Simulation summary

compound, space group, case, theory, remark, result
MgCd₂STe₂(0 1 0), Cm, film thickness 8.8 Å, PBEsol+D3(BJ), doubtful: it includes the strain energy of another functional's geometry, surface formation energy 0.57 J/m^2
L12 TiAl₃, -, "Zr_Ti, 1 of 8 replaced", r2SCAN meta-GGA, -, substitutional energy -0.27 eV
L11 PtCu, R3̄m, "Li_Pt, 1 of 16 replaced", DFT-LDA, -, "near-Fermi-level density of states (DOS, window half-width ≈ 0.4 eV) 0.500 states/eV per atom"
Zr₂TiPdNi₃As₄, Pm, "Pt_Pd, 1 of 4 replaced", HISS, -, calculated occupied-unoccupied gap 0.000 eV
Mg₃Y₃AgZn₂(101̄0), P6̄2m, film thickness 12.9 Å, SevenNet-l3i5 (machine-learned potential), -, surface formation energy 0.75 J/m^2
famatinite Cu₃SbS₄, I4̄2m, "Ge_S, 1 of 16 replaced", r2SCAN meta-GGA, -, "near-Fermi-level density of states (DOS, window half-width ≈ 0.4 eV) 0.310 states/eV per atom"
BiTaO4, P-1, "Ir substituting for Ta (site 1 of 2), 1 in 4", HSE12, -, calculated occupied-unoccupied gap 2.056 eV; total magnetic moment per cell 2 μ_B; largest single-site spin moment (m_max) 0.868 μ_B
Nb₄SiC₂, Cmcm, "In_Si, 1 of 6 replaced", r2SCAN meta-GGA, -, unit-cell parameter a 3.310 Å; lattice parameter b 10.50 Å; unit-cell edge length c 11.16 Å; average bond length at the dopant site (6 nearest neighbors) 2.707 Å; per-atom volume change ΔV/V0 1.493 %
ZrP₂O₆F₂, P3̄, "V_F (q = 0), periodic cell with 33 atoms", HSE06+D3(BJ), doubtful, total magnetic moment per cell 1 μ_B
Pt₂Cu₅(0 0 1), C2/c, film thickness 13.6 Å, HSE06 hybrid DFT, doubtful: it includes the strain energy of another functional's geometry, surface formation energy 1.81 J/m^2
TaWN₂(112̄0), P3m1, film thickness 4.5 Å, HSE03, doubtful: it includes the strain energy of another functional's geometry, surface formation energy 1.31 J/m^2
LaYRuCu(1 1 0), F4̄3m, film thickness 7.3 Å, vdW-DF3-opt1, -, E_vac − EF 3.37 eV